First-principles data

Calculations on YAl3Ge3 (Cmc21) with r²SCAN yield a magnetization M of 0.00 μB/atom.
With r²SCAN, we obtain for Cu3Ag (#129) a compression modulus of 140 GPa.
Calculations on Na2Li2B2O5 (#63) with Boltzmann equation in r2SCAN yield a wave-like tunneling fraction of the lattice thermal conductivity at 300 K from the Boltzmann transport equation with r2SCAN of 22.92 %, a κph anisotropy ratio (max/min, 300 K, r2SCAN-BTE) of 1.86, a smallest eigenvalue of the κL tensor at 300 K (r2SCAN-BTE) of 2.05 W/(m·K), a mean ratio of phonon line width to phonon frequency at 300 K (DFT-BTE, r2SCAN) of 5.98 % and an isotropic average of the lattice thermal conductivity at 300 K at the r2SCAN level of 2.69 W/(m·K).
Calculations on Zr4CuAl (#97) with r²SCAN yield a rigidity modulus of 31 GPa and an E of 84 GPa.
Calculations on Ti5VFe4(10-17) (#166) with r²SCAN yield an E_surf of 2.57 J/m^2.
Calculations on SrGeTeO6 (#149) with r²SCAN yield a lattice contribution to the thermal conductivity at 300 K, maximized over direction (Boltzmann equation, r2SCAN functional) of 12.30 W/(m·K).
With HSE06, we obtain for tetragonal LaVO4 (#141) a lattice thermal conductivity along the most conductive direction at 300 K from the Boltzmann transport equation with HSE06 of 10.04 W/(m·K).
Calculations on Na2PtS3 (#12) with r2SCAN+rVV10 yield a theoretical E_gap of 1.31 eV.